DFT results

Q: What does HSE give for the (100) surface of La4CoBi2 in I4/mmm (5.0 Å film)?
A: The mean density of states in a window of roughly ±0.2 eV centred on E$_{F}$ is 0.442 states/eV per atom.

Task: estimate the AM05 result for Sb substituting for S (site 1 of 3) in Cd2Zn4S3Se3 in P3m1 (1 in 12) (remark: doubtful: the moment doesn't fit the electron count, so bands are partly filled on this k-mesh).
Answer: total spin magnetic moment of the cell 0.544 Bohr magnetons and highest spin moment of any atom 0.205 Bohr magnetons

Task: estimate the WC result for Zn$_{2}$Ca$_{3}$Sr$_{4}$ in C2/m, #12 (remark: doubtful: it includes the strain energy of another functional's geometry).
Answer: E$_{f}$ 0.01 eV/atom

Task: estimate the r²SCAN result for a neutral Ti vacancy in TiWP2 in P-3m1 (36-atom cell, from the pure elements).
Answer: E$_{form}$ 3.36 eV

Q: What does GGA-PBEsol give for v$_{\mathrm{Ag}}$ (q = 0) (site 1 of 5) in In$_{3}$CuAg$_{12}$ in P4/mmm, #123 (32-atom cell, from the pure elements)?
A: The E$_{form}$ is 0.82 eV.

Task: estimate the optB88-vdW result for Ge$_{\mathrm{Si}}$ (site 4 of 4) in Pd$_{3}$IrNb$_{4}$Si$_{4}$ in Pm, #6 (1 in 8).
Answer: mean density of states in a window of roughly ±0.4 eV centred on E$_{F}$ 0.546 states/eV per atom

Task: estimate the MS-B86bl result for v$_{\mathrm{O}}$ (q = 0) (5-fold site) in IrCa$_{2}$O$_{4}$ in Cmmm, #65 (28-atom cell).
Answer: mean density of states in a window of roughly ±0.4 eV centred on E$_{F}$ 0.460 states/eV per atom

Task: estimate the r2SCAN+SOC result for Al$_{\mathrm{i}}$ (q = 0) in AlIn$_{2}$Mg$_{9}$ in P4/mmm, #123 (48-atom cell).
Answer: mean density of states in a window of roughly ±0.4 eV centred on E$_{F}$ 0.371 states/eV per atom

Task: estimate the HSE result for v$_{\mathrm{U}}$ (q = 0) in Re$_{7}$U$_{4}$Si$_{6}$ in Im$\bar{3}$m, #229 (34-atom cell).
Answer: mean density of states in a window of roughly ±0.4 eV centred on E$_{F}$ 0.513 states/eV per atom

Task: estimate the HSE result for CoMn$_{2}$ (001) in I4$_{1}$/amd, #141 (5.2 Å film) (remark: not the ground state; doubtful).
Answer: work function 3.70 eV

Q: What does HSE give for Mn$_{\mathrm{Cr}}$ (site 2 of 2) in TaTiCrC$_{3}$ in Cm, #8 (1 in 4) (remark: doubtful: the cell isn't fully relaxed)?
A: The mean density of states in a window of roughly ±0.4 eV centred on E$_{F}$ is 0.129 states/eV per atom, the degree of spin polarisation around E$_{F}$ is 5.80 %, the total spin magnetic moment of the cell is 0.199 Bohr magnetons and the highest spin moment of any atom is 2.866 Bohr magnetons.

Task: estimate the r²SCAN result for Cd$_{\mathrm{Pd}}$ in Al$_{7}$Pd$_{2}$Y$_{3}$ in R$\bar{3}$m, #166 (1 in 8).
Answer: lattice constant a 5.503 Å, length of lattice vector c 26.01 Å, average distance from the dopant site to its 6 nearest neighbors 2.720 Å and volume change per atom 0.733 %